First-principles data

| crystal | symmetry | functional | result |
|---|---|---|---|
| Sc3Pt3CuGe2 | P-62m | r2SCAN | unscreened plasma energy of the conduction electrons 3.88 eV; minimum unscreened plasma energy over polarizations 2.65 eV; position of the lowest plasmon resonance 12.85 eV; solar absorptance αs (opaque) 45 %; T_lum (film thickness 10 nm) 29 %; width of the photon-energy range with hyperbolic dispersion 0.00 eV |
| IrPd3Sn4 | Pm | r2SCAN | unscreened plasma energy of the conduction electrons 4.03 eV; minimum unscreened plasma energy over polarizations 2.97 eV; position of the lowest plasmon resonance 15.46 eV; solar absorptance αs (opaque) 43 %; T_lum (film thickness 10 nm) 22 %; width of the photon-energy range with hyperbolic dispersion 0.00 eV |
| Ca2Ag | Pnma | r2SCAN | unscreened plasma energy of the conduction electrons 3.65 eV; minimum unscreened plasma energy over polarizations 3.51 eV; position of the lowest plasmon resonance 4.05 eV; extent of the optically clear region above the plasmon energy 0.00 eV; Q_LSP (−ε′/ε″) at 633 nm 1.8; solar absorptance αs (opaque) 24 % |
| BaMgAg2 | R3m | r2SCAN | unscreened plasma energy of the conduction electrons 4.51 eV; minimum unscreened plasma energy over polarizations 2.72 eV; position of the lowest plasmon resonance 7.42 eV; Q_LSP (−ε′/ε″) at 633 nm 1.3; solar absorptance αs (opaque) 32 %; T_lum (film thickness 10 nm) 50 % |
| YPdAsO | P4/nmm | r2SCAN | unscreened plasma energy of the conduction electrons 4.03 eV; minimum unscreened plasma energy over polarizations 0.62 eV; position of the lowest plasmon resonance 1.82 eV; extent of the optically clear region above the plasmon energy 0.31 eV; solar absorptance αs (opaque) 54 %; T_lum (film thickness 10 nm) 63 % |
| LaPd2SiP | I4mm | r2SCAN | unscreened plasma energy of the conduction electrons 4.57 eV; minimum unscreened plasma energy over polarizations 4.17 eV; position of the lowest plasmon resonance 14.85 eV; interband absorption onset energy 0.32 eV; solar absorptance αs (opaque) 51 %; T_lum (film thickness 10 nm) 33 % |
| SrNi2In9 | P6/mmm | r2SCAN | unscreened plasma energy of the conduction electrons 4.31 eV; minimum unscreened plasma energy over polarizations 4.25 eV; position of the lowest plasmon resonance 11.61 eV; Q_LSP (−ε′/ε″) at 633 nm 0.66; solar absorptance αs (opaque) 30 %; T_lum (film thickness 10 nm) 18 % |
| Sc4Ir5Zn | P4/mmm | r2SCAN | unscreened plasma energy of the conduction electrons 4.90 eV; position of the lowest plasmon resonance 13.18 eV; Q_LSP (−ε′/ε″) at 633 nm 0.47; solar absorptance αs (opaque) 40 %; T_lum (film thickness 10 nm) 36 %; width of the photon-energy range with hyperbolic dispersion 0.00 eV |
| LaNiIrAs2 | P4/nmm | r2SCAN | unscreened plasma energy of the conduction electrons 4.05 eV; minimum unscreened plasma energy over polarizations 2.44 eV; position of the lowest plasmon resonance 16.59 eV; solar absorptance αs (opaque) 47 %; T_lum (film thickness 10 nm) 43 %; width of the photon-energy range with hyperbolic dispersion 0.00 eV |
| W2Mn3Co | R-3m | r2SCAN | unscreened plasma energy of the conduction electrons 3.37 eV; position of the lowest plasmon resonance 22.21 eV; solar absorptance αs (opaque) 39 %; T_lum (film thickness 10 nm) 13 %; avg. Im ε_inter for λ from 800 to 2500 nm 48 |
| Y2Rh5CuSi2 | P4/mbm | r2SCAN | unscreened plasma energy of the conduction electrons 3.08 eV; minimum unscreened plasma energy over polarizations 2.51 eV; position of the lowest plasmon resonance 13.69 eV; Q_LSP (−ε′/ε″) at 633 nm 0.21; solar absorptance αs (opaque) 43 %; T_lum (film thickness 10 nm) 25 % |
| Ti4MnFe | P4/mmm | r2SCAN | unscreened plasma energy of the conduction electrons 3.21 eV; minimum unscreened plasma energy over polarizations 2.36 eV; position of the lowest plasmon resonance 15.79 eV; solar absorptance αs (opaque) 44 %; T_lum (film thickness 10 nm) 17 %; width of the photon-energy range with hyperbolic dispersion 0.00 eV |